First-principles data

We ran r2SCAN+rVV10 on the band of the twist of SiH2 bonded to N and O (one mode per cell) at the reacting site before the step O-H* + O-SiH2(NEt2)* → (O)2SiH2* + HNEt2 (earlier: SiH2(NEt2)2 binds at O-H and loses NEt2 as HNEt2) on amorphous InGaZnO4 with 6.9 OH per nm² (1.2 nm² cell) (remark: not checked against measurements; one small patch, and a learned potential made the glass) and found that its infrared band strength per cell for out-of-plane polarisation is 0.8 km/mol.

When Fe diffusing interstitially in tantalum heminitride (Ta2N) [No. 162] is calculated with RPBE on r2SCAN geometries (remark: not checked against measurements), the in-plane migration barrier, (001) plane is 1.50 eV, the upper bound on the 3D migration barrier is 1.93 eV and the formation energy of the highest transition state for Fe migration, referenced to bulk Fe is 5.81 eV.

We ran HSE06 hybrid DFT on the N_O defect near the interface of SiO2 with the polar faces of Al0.25Ga0.75N (5.5 Å into amorphous SiO2 from interface 2 (N face, (000-1), of Al0.25Ga0.75N), site bonded to 2 Si) (remark: one site in one model; shallow levels aren't counted; a more oxidized form may be more stable; its depth differs with its charge) and found that its stable charge state at the VBM of Al0.25Ga0.75N is 3 e and its charge state with the lowest formation energy for E_F at the CBM of Al0.25Ga0.75N is -1 e.

When gaseous Hf(NH2)2(NMe2) (name: diamido(dimethylamido)hafnium) is calculated with binary-encounter-Bethe (BEB) theory on G0W0 levels//ωB97X-D3(BJ) (remark: not checked against measurements), the σ_ion (total, electron impact, 8 eV) is 0.755 Å², the σ_ion (total, electron impact, 10 eV) is 1.69 Å², the σ_ion (total, electron impact, 12 eV) is 3.05 Å², the σ_ion (total, electron impact, 15 eV) is 5.37 Å², the σ_ion (total, electron impact, 20 eV) is 9.69 Å² and the σ_ion (total, electron impact, 30 eV) is 15.4 Å².

When a substitutional Nb impurity at the Si site in zinc-blende Si0.5Ge0.5 (an ordered alloy, charge -1, spin 1, about Td symmetry, nucleus: Ge with 3 Si at 2.38 Å and 1 Nb at 2.53 Å, 2.53 Å from the atom with the most spin, mean of 4 alike) is calculated with r2SCAN on HSE06 geometries (remark: the isotropic part lacks core polarization), the isotropic ⁷³Ge hyperfine constant is 12.7 MHz and the ⁷³Ge anisotropic hf coupling A_aniso (A∥ = A_iso + 2A_aniso) is 0.42 MHz.

We ran PBE0-D4//rev-vdW-DF2 on solid Ga(iPr-guan)2H (molecular solid, P21/c, 4 f.u. per primitive cell, assumed isostructural with the aluminum analogue) (remark: the same calculation in rev-vdW-DF2 missed its lab check on differences between like compounds) and found that its static-lattice sublimation energy is 107.7 kJ mol⁻¹, its molar enthalpy of sublimation at T = 298 K, taken as the electronic sublimation energy minus 2RT is 102.8 kJ mol⁻¹ and its D4 London dispersion contribution to the sublimation energy (no vibrations) is 131.7 kJ mol⁻¹.

When the metathesis reaction Rh(CH2CHCH2)(CO)2 + GeH4 → RhH(CO)2 + GeH3CH2CHCH2 in the gas phase is calculated with CCSD(T)//ωB97X-D3(BJ) (remark: not checked against measurements), the heat of reaction ΔH at 298 K is 132.9 kJ mol⁻¹.

We ran LAK ΔSCF on r2SCAN geometries on an O atom (bonded to 3 Al at 1.77 to 1.88 Å; 2.4 Å from the defect's centre; 3.7 Å into the amorphous Al2O3 from the electrode's outer plane) at an O vacancy (2.2 Å into the amorphous Al2O3 from the electrode's outer plane) in a stack of TiN(001)/amorphous Al2O3/TiN(001) (remark: atoms' shifts narrowly missed their lab check; one small model of the interface; the stack has a lower, rebuilt form; the oxide's binding energies are probably too high) and found that its Fermi-level-referenced O 1s binding energy (calibrated with one measured line) is 532.77 eV.

When the Al(C2H5)F* → Al(C2H5)* + F* step on Al-terminated D0₂₃-ZrAl3(110) is calculated with optB88-vdW//rev-vdW-DF2 (remark: the same calculation in rev-vdW-DF2 missed its lab check), the energy barrier for the surface reaction from the adsorbed initial state is 0.47 eV.

When O2* → 2 O* on O-precovered Rh(211) (7.5 O/nm²) (cell cross-section 1.07 nm^2) is calculated with RPBE//rev-vdW-DF2 (remark: not checked against measurements; an adsorbed state may be short-lived), the ΔE of reaction with adsorbates at infinite separation is -1.16 eV.

We ran r2SCAN meta-GGA on one F atom captured by the N monovacancy in Ta4N3 [No. 139] (lowest-energy N site, F coordinated by 5 Ta and 4 N) and found that its nearest F–Ta separation is 2.06 Å, its nearest F–N separation is 2.62 Å and its distance from F to the nearest ideal N lattice site (vacant) is 0.64 Å.

When OOH adsorbed on Ir(111) with an O precoverage of 9.7 nm⁻² (cell cross-section 1.03 nm^2) is calculated with r2SCAN+rVV10//rev-vdW-DF2 (remark: the same calculation in rev-vdW-DF2 missed its lab check on clean surfaces; the layer rearranges into a higher form than its reference, and a lower one may exist; the search may have missed a lower arrangement of the layer), the formation energy ΔE_f with respect to gaseous H2O and H2 is 3.73 eV.